DFT results

Formula & System & Method & Remark & 150 °C rate constant for desorption as the intact molecule, as log10(k/s⁻¹) & 250 °C rate constant for desorption as the intact molecule, as log10(k/s⁻¹) \\
\hline
clean copper (111) surface & pentakis(dimethylamido)tantalum adsorbed on a full inhibitor layer of aniline (bound by aniline → C6H6N* + ½ H2; 5.4 per nm²), less one molecule per cell,, supercell area of 1.48 nm² & transition-state theory on optB88-vdW//r²SCAN+rVV10 & not checked against measurements; with estimated vibrations & 10.4 & 12.2 \\